Simulation summary

When Sb substituting for S (3-fold site) in LaCuS2 (P21/c) (1 in 16) is calculated with HSE06 hybrid DFT (remark: doubtful: it includes the strain energy of another functional's geometry), the substitution energy is 3.0 eV.
We ran HSE06 hybrid DFT on Al substituting for In in Ti4AuInC2 (P-6m2) (1 in 4) and found that its substitution energy is -0.1 eV.
When As on the Si site (site 2 of 2) in ordered Pt2Ge0.2Si0.8 (P-1, triclinic) (1 of 8 replaced) is calculated with r2SCAN meta-GGA, the substitution energy is 1.7 eV.
When Al on the Sn site in La2Pt3Sn (P63/mmc, hexagonal) (1 of 6 replaced) is calculated with r²SCAN+SOC (remark: doubtful: it includes the strain energy of another functional's geometry), the substitution energy is -0.2 eV.
We ran PET-OMat-S (machine-learned potential) on Ni on the Co site in TaNbRu5Co (P4/mmm, tetragonal) (1 of 4 replaced) and found that its substitution energy is -0.3 eV.
We ran r2SCAN meta-GGA on P on the Si site (site 2 of 4) in ordered Ge0.6Si0.4 (Imm2, orthorhombic) (1 of 20 replaced) and found that its substitution energy is 0.7 eV.
When In on the Ge site in ThFe2Ge2 (I4/mmm, tetragonal) (1 of 10 replaced) is calculated with OFR2 (remark: doubtful: it includes the strain energy of another functional's geometry), the substitution energy is 1.9 eV.
We ran r²SCAN+SOC on Sb on the Si site in Zr5Si3 (P-31m, trigonal) (1 of 18 replaced) (remark: doubtful: it includes the strain energy of another functional's geometry) and found that its substitution energy is 0.3 eV.
We ran SevenNet-0 (machine-learned potential) on Co on the Zn site (site 2 of 2) in 4H-zinc sulphide (P63mc, hexagonal) (1 of 16 replaced) and found that its substitution energy is 1.6 eV.
We ran GAM on Fe substituting for Mn in Mn2Cr3GaS8 (R-3m) (1 in 4) (remark: doubtful: it includes the strain energy of another functional's geometry) and found that its substitution energy is 1.4 eV.
When N on the O site (next to 2 Ir) in Ca2Ir2O7 (I41/amd, tetragonal) (1 of 28 replaced) is calculated with DFT (PBEsol), the substitution energy is 2.2 eV.
When Ag on the Hf site in cotunnite hafnia (1 of 8 replaced) is calculated with DFT (PBEsol), the substitution energy is 12.3 eV.
We ran MACE-MPA-0+D3(BJ) (machine-learned potential) on Re substituting for Zn in LiNbO3-type ZnSnO3 (R3c) (1 in 8) and found that its substitution energy is 3.2 eV.
We ran SevenNet-0 (machine-learned potential) on N on the O site in BaSrHfNbO6 (F-43m, cubic) (1 of 24 replaced) and found that its substitution energy is 2.4 eV.
When Ti on the Sc site in Li2ScMnS4 (P2/m, monoclinic) (1 of 4 replaced) is calculated with r²SCAN+rVV10 (remark: doubtful: it includes the strain energy of another functional's geometry), the substitution energy is 1.0 eV.
When Cd on the vanadium site in L12 VPd3 (1 of 8 replaced) is calculated with DFT (PBEsol), the substitution energy is -0.7 eV.